Computed values

DFT-PBEsol gives a (110)-oriented surface of B₂CS (#122) (t_film = 7.3 Å) an EA of 4.43 eV. HSE12 predicts that a film with its surfaces parallel to the (110) planes of Cd₂ZnSe₃ (film thickness ca. 8 Å, Miller–Bravais indices {21-30} in the hexagonal parent, S substitution at the outermost Se positions) has an EA of 3.65 eV. DFT (LDA) gives a film with its surfaces parallel to the (110) planes of Cs₂Ga₂As₂O (thickness: approx. 8 Å, indexing: ordered cell) an EA of 2.12 eV. HSE03 gives a freestanding sheet of LiZnCl₃ (#36) (layer count 2) an EA of 2.75 eV. SOGGA gives a (100)-oriented surface of K₂MgH₃F (#71) (t_film = 9.9 Å) an EA of 0.93 eV. MS-B86bl gives a (100)-oriented surface of In₂AlAsSb₂ (#119) (t_film = 4.4 Å) an EA of 3.71 eV. hybrid DFT (HSE06) predicts that the (110) surface of Ag2PdSnF8 (P-1) (11.2 Å film) has an EA of 4.93 eV. DFT-PBEsol predicts that a (112̄0)-oriented surface of LaSF (#187) (t_film = 16.4 Å) has an EA of 3.36 eV.